First-principles data

crystal & symmetry & case & method & remark & result \\
\hline
zirconium titanium niobium nitride Zr2Ti3NbN6 & Pm & - & HSE06 & - & near-Fermi-level density of states (DOS, window half-width ≈ 0.4 eV) 0.317 states/eV per atom \\
WRh3 intermetallic & P6_3/mmc & Cu_W, substitution level 1/6 & optB88-vdW & doubtful: it includes the strain energy of another functional's geometry & substitution energy E_sub 1.21 eV \\
Hg3SSe2 & Cc & - & PBEsol & - & V/N 27.6 Å3/atom \\
tin germanide SnGe2 & C2/m & (001) slab, H-terminated 8.2 Å slab & r2SCAN & - & theoretical E_g 0.63 eV \\
Cs2ZnPo2 & C2/c & Al substituting for Zn, 1 in 6 & HSE06 & - & theoretical width of the largest electronic gap close to E_F 1.922 eV; theoretical energy of the lowest unoccupied state relative to the highest occupied state 0.000 eV \\
yttrium cobalt ruthenium germanide YCoRuGe2 & I-4m2 & (100) slab, 4.0 Å thick film & PBEsol+SOC & - & surface energy γ 1.82 J/m² \\
Sc8P4SeS3 & Fmm2 & - & PBEsol & - & E_f -1.81 eV atom⁻¹ \\
strontium indium nitride SrIn2N2 & P6_3/mmc & (11-20) slab, 7.0 Å thick film & r2SCAN & - & theoretical lowest direct bandgap 0.537 eV \\